DFT results

C14H8F16I2N2 (P-1) by r²SCAN+rVV10 -> mean Bader charge (C) 0.88 e, mean Bader charge (H) 0.06 e, mean Bader charge (N) -1.34 e, mean Bader charge (I) 0.22 e, mean Bader charge (F) -0.66 e
Fe-Al compound Fe6Al5 (C2/m) by r2SCAN -> mean Bader charge (Fe) -1.00 e, mean Bader charge (Al) 1.20 e